DFT results

## corundum (alumina), F interstitial, in the lowest form on its migration path
HSE06 hybrid DFT results
remark: not checked against measurements
lowest diagonal component of the elastic dipole tensor in its principal axes, for charge state -1 and a Fermi level at the valence band edge (positive if it swells the crystal): 1.0 eV
intermediate principal value of the force dipole tensor (elastic dipole, positive for dilation of the crystal) in the -1 charge state, EF at the valence band top: 20.4 eV
largest principal value of the elastic dipole tensor in charge state -1 with the Fermi level at the VBM (positive for lattice expansion): 20.4 eV

## aluminum nitride, Pt at the Al position, in its lowest form at each charge
r2SCAN meta-GGA results
remark: not checked against measurements
lowest eigenvalue of the elastic dipole tensor in charge state 0 (positive for lattice expansion): 9.4 eV
intermediate eigenvalue of the elastic dipole tensor in charge state 0 (positive for lattice expansion): 9.4 eV
largest eigenvalue of the defect force-dipole tensor at charge 0 (positive when the defect expands the lattice): 11.8 eV

## quartz (silica) (P3221), As at the Si position, in its lowest form at each charge
DD-r²SCAN results
remark: not checked against measurements
lowest diagonal component of the elastic dipole tensor in its principal axes, for charge state -1 and a Fermi level at the valence band edge (positive if it swells the crystal): 2.8 eV
intermediate principal value of the force dipole tensor (elastic dipole, positive for dilation of the crystal) in the -1 charge state, EF at the valence band top: 4.0 eV
largest principal value of the elastic dipole tensor in charge state -1 with the Fermi level at the VBM (positive for lattice expansion): 8.0 eV

## aluminum, Ge-vacancy complex, in the lowest form on its migration path
RPBE results
remark: the same calculation in PBEsol missed its lab check
lowest eigenvalue of the elastic dipole tensor (positive for lattice expansion): -1.8 eV
second-largest principal component of the elastic dipole tensor (positive if the defect expands the lattice): -1.5 eV
largest principal value of the elastic dipole tensor (positive for lattice expansion): -1.2 eV

## cubic yttrium oxide (Ia-3), C at the O position next to an O vacancy, in the lowest form on its migration path
r2SCAN meta-GGA results
remark: a rival form or path lies close; not checked against measurements
lowest eigenvalue of the elastic dipole tensor in charge state 0 (positive for lattice expansion): -8.8 eV
intermediate eigenvalue of the elastic dipole tensor in charge state 0 (positive for lattice expansion): 0.6 eV
largest eigenvalue of the defect force-dipole tensor at charge 0 (positive when the defect expands the lattice): 6.3 eV

## 4H-SiC (P63mc), B on Si's site next to B on Si's site, in its lowest form at each charge
r2SCAN meta-GGA results
remark: not checked against measurements
lowest eigenvalue of the elastic dipole tensor in charge state 0 (positive for lattice expansion): -18.3 eV
intermediate eigenvalue of the elastic dipole tensor in charge state 0 (positive for lattice expansion): -15.6 eV
largest eigenvalue of the defect force-dipole tensor at charge 0 (positive when the defect expands the lattice): -7.4 eV

## cubic BAs (F-43m), C on As's site next to interstitial H, in its lowest form at each charge
DD-r²SCAN results
remark: not checked against measurements
lowest eigenvalue of the elastic dipole tensor in charge state 0 (positive for lattice expansion): -12.1 eV
intermediate eigenvalue of the elastic dipole tensor in charge state 0 (positive for lattice expansion): -12.1 eV
largest eigenvalue of the defect force-dipole tensor at charge 0 (positive when the defect expands the lattice): 1.1 eV

## monoclinic HZO (Pc), Fe interstitial, an ordered alloy, in the lowest form on its migration path
r2SCAN meta-GGA results
remark: a rival form or path lies close; the supercell may bias an open shell's anisotropy; not checked against measurements
lowest diagonal component of the elastic dipole tensor in its principal axes, for charge state +3 and a Fermi level at the valence band edge (positive if it swells the crystal): 12.4 eV
intermediate principal value of the force dipole tensor (elastic dipole, positive for dilation of the crystal) in the +3 charge state, EF at the valence band top: 15.3 eV
largest principal value of the elastic dipole tensor in charge state +3 with the Fermi level at the VBM (positive for lattice expansion): 34.7 eV

## monoclinic zirconia, Zn at the Zr position, in its lowest form at each charge
r2SCAN meta-GGA results
remark: not checked against measurements
lowest diagonal component of the elastic dipole tensor in its principal axes, for charge state -2 and a Fermi level at the valence band edge (positive if it swells the crystal): -2.4 eV
intermediate principal value of the force dipole tensor (elastic dipole, positive for dilation of the crystal) in the -2 charge state, EF at the valence band top: 0.1 eV
largest principal value of the elastic dipole tensor in charge state -2 with the Fermi level at the VBM (positive for lattice expansion): 7.3 eV

## InGaZnO4 (P2/m), Li on Zn's site next to W on In's site, with its cations ordered, in its lowest form at each charge
HSE06 hybrid DFT results
remark: not checked against measurements
lowest diagonal component of the elastic dipole tensor in its principal axes, for charge state +2 and a Fermi level at the valence band edge (positive if it swells the crystal): -8.3 eV
intermediate principal value of the force dipole tensor (elastic dipole, positive for dilation of the crystal) in the +2 charge state, EF at the valence band top: 3.4 eV
largest principal value of the elastic dipole tensor in charge state +2 with the Fermi level at the VBM (positive for lattice expansion): 12.2 eV

## ferroelectric orthorhombic hafnium oxide, C at the O position next to Si at the Hf position, in its lowest form at each charge
r2SCAN meta-GGA results
remark: not checked against measurements
lowest diagonal component of the elastic dipole tensor in its principal axes, for charge state -2 and a Fermi level at the valence band edge (positive if it swells the crystal): -5.8 eV
intermediate principal value of the force dipole tensor (elastic dipole, positive for dilation of the crystal) in the -2 charge state, EF at the valence band top: 9.4 eV
largest principal value of the elastic dipole tensor in charge state -2 with the Fermi level at the VBM (positive for lattice expansion): 16.5 eV

## wurtzite GaN (P63mc), Pt on Ga's site, in its lowest form at each charge
DD-r²SCAN results
remark: not checked against measurements
lowest eigenvalue of the elastic dipole tensor in charge state 0 (positive for lattice expansion): 7.6 eV
intermediate eigenvalue of the elastic dipole tensor in charge state 0 (positive for lattice expansion): 7.6 eV
largest eigenvalue of the defect force-dipole tensor at charge 0 (positive when the defect expands the lattice): 8.8 eV

## diamond cubic Si (Fd-3m), As on Si's site next to a vacancy of Si, in the lowest form on its migration path
r2SCAN meta-GGA results
remark: this method missed its lab check
lowest diagonal component of the elastic dipole tensor in its principal axes, for charge state -1 and a Fermi level at the valence band edge (positive if it swells the crystal): -10.6 eV
intermediate principal value of the force dipole tensor (elastic dipole, positive for dilation of the crystal) in the -1 charge state, EF at the valence band top: -10.6 eV
largest principal value of the elastic dipole tensor in charge state -1 with the Fermi level at the VBM (positive for lattice expansion): -1.6 eV

## germanium, Te-vacancy complex, in the lowest form on its migration path
r2SCAN meta-GGA results
remark: this method missed its lab check
lowest diagonal component of the elastic dipole tensor in its principal axes, for charge state -2 and a Fermi level at the valence band edge (positive if it swells the crystal): -3.8 eV
intermediate principal value of the force dipole tensor (elastic dipole, positive for dilation of the crystal) in the -2 charge state, EF at the valence band top: -2.0 eV
largest principal value of the elastic dipole tensor in charge state -2 with the Fermi level at the VBM (positive for lattice expansion): -2.0 eV

## tetragonal hafnium silicate (I41/amd), B at the Si position, in its lowest form at each charge
HSEsol results
remark: not checked against measurements
lowest diagonal component of the elastic dipole tensor in its principal axes, for charge state -1 and a Fermi level at the valence band edge (positive if it swells the crystal): -13.4 eV
intermediate principal value of the force dipole tensor (elastic dipole, positive for dilation of the crystal) in the -1 charge state, EF at the valence band top: -8.6 eV
largest principal value of the elastic dipole tensor in charge state -1 with the Fermi level at the VBM (positive for lattice expansion): -8.6 eV

## hexagonal lanthanum oxide (P-3m1), Zn at the La position next to a La vacancy, in the lowest form on its migration path
HSE06 hybrid DFT results
remark: the pair may not be bound; a rival form or path lies close; not checked against measurements
lowest diagonal component of the elastic dipole tensor in its principal axes, for charge state -4 and a Fermi level at the valence band edge (positive if it swells the crystal): 1.1 eV
intermediate principal value of the force dipole tensor (elastic dipole, positive for dilation of the crystal) in the -4 charge state, EF at the valence band top: 5.6 eV
largest principal value of the elastic dipole tensor in charge state -4 with the Fermi level at the VBM (positive for lattice expansion): 6.1 eV

## beta-silicon nitride (P63/m), O at the N position next to an O interstitial, in its lowest form at each charge
DD-r²SCAN results
remark: not checked against measurements
lowest diagonal component of the elastic dipole tensor in its principal axes, for charge state -1 and a Fermi level at the valence band edge (positive if it swells the crystal): -3.3 eV
intermediate principal value of the force dipole tensor (elastic dipole, positive for dilation of the crystal) in the -1 charge state, EF at the valence band top: -0.7 eV
largest principal value of the elastic dipole tensor in charge state -1 with the Fermi level at the VBM (positive for lattice expansion): 12.8 eV

## cubic diamond (carbon), interstitial C, in its lowest form at each charge
DD-r²SCAN results
remark: the spin is unsure
lowest eigenvalue of the elastic dipole tensor in charge state 0 (positive for lattice expansion): 16.4 eV
intermediate eigenvalue of the elastic dipole tensor in charge state 0 (positive for lattice expansion): 16.4 eV
largest eigenvalue of the defect force-dipole tensor at charge 0 (positive when the defect expands the lattice): 60.9 eV

## magnesium oxide, magnesium–oxygen divacancy, in its lowest form at each charge
DD-r²SCAN results
remark: the supercell may bias an open shell's anisotropy; not checked against measurements
lowest diagonal component of the elastic dipole tensor in its principal axes, for charge state -1 and a Fermi level at the valence band edge (positive if it swells the crystal): 1.5 eV
intermediate principal value of the force dipole tensor (elastic dipole, positive for dilation of the crystal) in the -1 charge state, EF at the valence band top: 4.7 eV
largest principal value of the elastic dipole tensor in charge state -1 with the Fermi level at the VBM (positive for lattice expansion): 4.7 eV

## cubic cuprous oxide (Pn-3m), Cu vacancy, in its lowest form at each charge
HSE06 hybrid DFT results
remark: not checked against measurements
lowest diagonal component of the elastic dipole tensor in its principal axes, for charge state -1 and a Fermi level at the valence band edge (positive if it swells the crystal): -4.2 eV
intermediate principal value of the force dipole tensor (elastic dipole, positive for dilation of the crystal) in the -1 charge state, EF at the valence band top: -4.2 eV
largest principal value of the elastic dipole tensor in charge state -1 with the Fermi level at the VBM (positive for lattice expansion): -3.3 eV

## alpha-quartz germanium dioxide, Ge vacancy next to a H interstitial, in its lowest form at each charge
r2SCAN meta-GGA results
remark: not checked against measurements
lowest diagonal component of the elastic dipole tensor in its principal axes, for charge state -1 and a Fermi level at the valence band edge (positive if it swells the crystal): -10.4 eV
intermediate principal value of the force dipole tensor (elastic dipole, positive for dilation of the crystal) in the -1 charge state, EF at the valence band top: -2.7 eV
largest principal value of the elastic dipole tensor in charge state -1 with the Fermi level at the VBM (positive for lattice expansion): 4.6 eV

## wurtzite ZnO (P63mc), F on O's site next to N on O's site, in its lowest form at each charge
r2SCAN meta-GGA results
remark: not checked against measurements
lowest eigenvalue of the elastic dipole tensor in charge state 0 (positive for lattice expansion): 4.3 eV
intermediate eigenvalue of the elastic dipole tensor in charge state 0 (positive for lattice expansion): 4.6 eV
largest eigenvalue of the defect force-dipole tensor at charge 0 (positive when the defect expands the lattice): 5.2 eV

## monoclinic gallium oxide, Cr at the Ga position, in its lowest form at each charge
HSE06 hybrid DFT results
remark: the supercell may bias an open shell's anisotropy; not checked against measurements
lowest eigenvalue of the elastic dipole tensor in charge state 0 (positive for lattice expansion): -0.2 eV
intermediate eigenvalue of the elastic dipole tensor in charge state 0 (positive for lattice expansion): 0.1 eV
largest eigenvalue of the defect force-dipole tensor at charge 0 (positive when the defect expands the lattice): 0.4 eV

## zinc-blende ZnS, O at the S position next to a S vacancy, in the lowest form on its migration path
r2SCAN meta-GGA results
remark: not checked against measurements
lowest diagonal component of the elastic dipole tensor in its principal axes, for charge state +2 and a Fermi level at the valence band edge (positive if it swells the crystal): -0.4 eV
intermediate principal value of the force dipole tensor (elastic dipole, positive for dilation of the crystal) in the +2 charge state, EF at the valence band top: 0.0 eV
largest principal value of the elastic dipole tensor in charge state +2 with the Fermi level at the VBM (positive for lattice expansion): 3.2 eV